Simulation summary

crystal & symmetry & case & method & remark & result \\
\hline
aqueous [PtCl4(OH)2]²⁻ & - & octahedral, singlet & ωB97M-V/SMD//B3LYP-D4 with 12 explicit outer waters & - & total intrinsic atomic orbital charge on the outer waters -0.49 e \\
pristine (110) facet of rutile-type TiO$_2$ & - & C atom (in C2H6N; bonded to 3 H and N; one of 2 alike) of the adsorbed product of the step Hf(NMe2)4 → Hf(NMe2)3* + NMe2*, surface coverage 0.87 nm⁻² & HSE06 ΔSCF on r2SCAN+rVV10 geometries & not checked against measurements; the product may have lower forms & core-level C 1s binding-energy shift (relative to C bonded to 3 H and N in gaseous Hf(NMe2)4) 0.25 eV \\
isolated slab with 6 metal-atom layers built from bulk antipolar Pbca Hf$_{0.5}$Zr$_{0.5}$O$_2$ in the (100) orientation & - & indexed with a = 10.0 Å, b = 5.2 Å, c = 5.1 Å, alternating Hf/Zr layers, coverage of 1 H$_2$O per 27 Å² surface cell on each side & one-shot HSE06 on r2SCAN+rVV10 orbitals and geometries & the same calculation in r2SCAN+rVV10 missed its lab check & surface energy (mean of both faces, relative to the crystal and free H2O at 0 K) 0.80 J/m²; energy change from the bare film (per H2O taken up, negative if favorable) -1.732 eV \\
LaPt2Ge2 & P4/nmm & r2SCAN structure & r2SCAN with spin–orbit coupling & - & product ρλ of resistivity and mean free path (constant mean free path, along a) 10.8 ×10⁻¹⁶ Ω m²; product ρλ of resistivity and mean free path (constant mean free path, along c) 63.9 ×10⁻¹⁶ Ω m²; product ρλ of resistivity and mean free path (constant mean free path, from the conductivity's mean over directions) 14.9 ×10⁻¹⁶ Ω m² \\
amorphous Si3N4 with 4.3 NH2 and 4.3 NH per nm², carrying the product of Ru(chd)(CO)3 → Ru(chd)(CO)2* + CO & - & reaction Ru(chd)(CO)2* + H2 → RuH(CO)2(chd·H)* (and then RuC8H10O2 leaves to the gas), 1.16 nm² cell & ωB97M-V//r2SCAN+rVV10 & not checked against measurements; its edge-sharing tetrahedra may be unusually reactive; one patch of a glass that a learned potential made; the slab has a lower form & activation barrier (from the adsorbed state) 0.85 eV; transition-state energy (relative to the separated reactants) 0.62 eV; reaction energy (from the separated reactants to the adsorbed products) -0.20 eV; reaction energy (from the separated reactants to the separated products) 0.59 eV; desorption energy of the gaseous product 0.79 eV \\
bare Co(0001) surface & - & reaction Mo(MeCp)(CO)2(NO) → C8H6MoNO3* + H* (by C-H scission; Mo(MeCp)(CO)2(NO) = dicarbonyl(methylcyclopentadienyl)(nitrosyl)molybdenum), 0.84 nm² of surface per supercell & rev-vdW-DF2//r2SCAN+rVV10 & not checked against measurements; other bonds change too & reaction energy (from the separated reactants to the adsorbed products) -2.29 eV \\
gas-phase dissociative ionization e⁻ + SnMe3(tBu) → SnMe3 + tBu⁺ + 2 e⁻ & - & - & ωB97M-V//ωB97X-D3(BJ) & not checked against measurements & thermochemical threshold energy at 0 K 9.21 eV \\
gas-phase reaction MoO2Br2 + NH3 → MoO2Br(NH2) + HBr & - & - & PBE0-D3(BJ) & not checked against measurements & reaction enthalpy at 298 K 49.3 kJ/mol; reaction entropy at 298 K and 1 bar 2 J/(mol K) \\
an isolated pair of neutral He and Sc atoms & - & lowest electronic state found, head-on collision, by centre-of-mass energy & scalar-relativistic r2SCAN & not checked against measurements & distance of closest approach (at 1000 eV) 0.2063 Å; distance of closest approach (at 3000 eV) 0.1055 Å \\
a-GaZnO (Ga:Zn = 1:2) & - & O atom (bonded to 1 Ga and 3 Zn; 2.78 Å from the defect) at interstitial H (charge -1; as a hydroxyl; nearest metals Zn at 2.4 Å, Ga at 2.4 Å, Zn at 2.4 Å, Zn at 2.7 Å and Zn at 2.7 Å) & r2SCAN & such values missed their lab check; a learned potential made the glass; metals trap two of the electrons, and in HSE06 such forms are almost never as stable as charge +1 & quadrupole coupling C_Q of ¹⁷O 3.31 MHz; field-gradient asymmetry η 0.74 \\
(021) twin interface in monoclinic ZrO$_2$ & - & - & r2SCAN & from thin grains and few k-points, so it can be tenths of an eV off; the two grains' band edges are offset, which narrows the gap; a lower structure may exist; may depend on the cell's size & calculated band gap 4.22 eV \\
O vacancy with added H near the interface of SiO2 on Si(001) (model 2) & - & Si side of interface 1, d = 0.8 Å & r2SCAN & one site in one model; the passivant doesn't stay bonded at the defect; includes a wider rearrangement of the stack; not checked against measurements & binding energy (positive if bound) relative to interstitial H 7.0 Å into the Si (Fermi level at mid-gap of Si) 0.92 eV; binding energy (positive if bound) relative to interstitial H 7.0 Å into the Si (Fermi level at the CBM of Si) 0.98 eV \\